AgSbS2 (space group R-3m) by r²SCAN → volumetric mass density 5.73 g/cm³, energy relative to competing phases 70 meV per atom; vs lab value: AgSbS2 (miargyrite, C2/c): density = 5.29 g/cm³ (calculated from X-ray cell)
MnGeSi2N5 (space group P21/m, no. 11) by r²SCAN → volumetric mass density 4.18 g/cm³, energy relative to competing phases 43 meV per atom, cohesive energy 5.29 eV/atom
WNiCu2 (space group Pmmn, no. 59) by r²SCAN → volumetric mass density 12.55 g/cm³, energy relative to competing phases 284 meV per atom, cohesive energy 4.84 eV/atom, density of states at the Fermi level 0.40 per eV per atom
NbMoO2 (space group P21/c, no. 14) by r²SCAN → volumetric mass density 7.27 g/cm³, energy relative to competing phases 90 meV per atom, cohesive energy 6.44 eV/atom, density of states at the Fermi level 0.39 per eV per atom
AgSc(TeO3)2 (space group P-3) by r²SCAN → volumetric mass density 4.75 g/cm³, cohesive energy 4.41 eV/atom
HfZr2O6 (space group I41/amd, no. 141) by r²SCAN → volumetric mass density 5.92 g/cm³, energy relative to competing phases 43 meV per atom, cohesive energy 7.58 eV/atom
Sr2Sb2Te3 (space group C2/c) by rev-vdW-DF2 → volumetric mass density 5.20 g/cm³, density of states at the Fermi level 0.013 per eV per atom
As2Te3 (space group P63cm, no. 185) by r2SCAN+rVV10 → volumetric mass density 5.54 g/cm³, energy relative to competing phases 49 meV per atom, cohesive energy 2.69 eV/atom; vs lab value: As2Te3 (C2/m): cohesive energy = 2.64 eV per atom (heats of formation); As2Te3 (monoclinic, C2/m): density = 6.25 g/cm³
HgCoF6 (space group Fm-3m, no. 225) by r²SCAN → volumetric mass density 4.46 g/cm³, cohesive energy 3.01 eV/atom
Au2GaSi2 (space group P21/m) by r²SCAN → volumetric mass density 8.93 g/cm³, energy relative to competing phases 10 meV per atom, cohesive energy 3.89 eV/atom, density of states at the Fermi level 0.25 per eV per atom
CrRuO5 (space group P21/c) by r2SCAN+rVV10 → volumetric mass density 5.51 g/cm³, energy relative to competing phases 79 meV per atom, cohesive energy 4.95 eV/atom, density of states at the Fermi level 0.39 per eV per atom
Ti6CO2 (space group P-31m, no. 162) by r²SCAN → volumetric mass density 4.94 g/cm³, energy relative to competing phases 53 meV per atom, cohesive energy 6.14 eV/atom, density of states at the Fermi level 0.78 per eV per atom
Y3MgSn2 (space group Cmcm) by r²SCAN → volumetric mass density 5.26 g/cm³, energy relative to competing phases 75 meV per atom, cohesive energy 4.11 eV/atom, density of states at the Fermi level 0.39 per eV per atom
Sr2AlIrS5 (space group P21/c) by r²SCAN → volumetric mass density 4.26 g/cm³, energy relative to competing phases 80 meV per atom, cohesive energy 4.77 eV/atom
La2PNSe4 (space group P21, no. 4) by r2SCAN+rVV10 → volumetric mass density 5.66 g/cm³, energy relative to competing phases 96 meV per atom
LaYTiO5 (space group Pnma, no. 62) by r²SCAN → volumetric mass density 5.13 g/cm³, energy relative to competing phases 9 meV per atom
Na2HfSiO5 (space group Pna21, no. 33), spin-restricted by r²SCAN → volumetric mass density 4.49 g/cm³, cohesive energy 5.98 eV/atom
VCr3Ni3 (space group P21/m), no spin by r²SCAN → volumetric mass density 8.17 g/cm³, cohesive energy 4.09 eV/atom, density of states at the Fermi level 0.77 per eV per atom
GeMoO4 (space group P2/c, no. 13) by r²SCAN → volumetric mass density 5.90 g/cm³, energy relative to competing phases 153 meV per atom, cohesive energy 5.29 eV/atom
Ga2Sn2O5 (space group C2/c, no. 15) by r2SCAN+rVV10 → volumetric mass density 6.11 g/cm³, energy relative to competing phases 39 meV per atom, cohesive energy 4.83 eV/atom
FeTe (space group I-4m2) by r²SCAN → volumetric mass density 5.42 g/cm³, energy relative to competing phases 182 meV per atom, cohesive energy 3.42 eV/atom; vs lab value: FeTe (P4/nmm): cohesive energy = 3.37 eV per atom (heats of formation); FeTe (tetragonal, P4/nmm): density = 6.8 g/cm³ (298 K)
W3Pb (space group Cmcm) by r²SCAN → volumetric mass density 15.91 g/cm³, energy relative to competing phases 62 meV per atom, cohesive energy 6.62 eV/atom, density of states at the Fermi level 0.45 per eV per atom
Ti2AuZnSb3 (space group P4/mbm, no. 127) by r2SCAN+rVV10 → volumetric mass density 8.67 g/cm³, energy relative to competing phases 136 meV per atom, cohesive energy 3.68 eV/atom, density of states at the Fermi level 0.32 per eV per atom
NiMnS2 (space group Pmma, no. 51) by r2SCAN+rVV10 → volumetric mass density 4.83 g/cm³, energy relative to competing phases 25 meV per atom, cohesive energy 4.41 eV/atom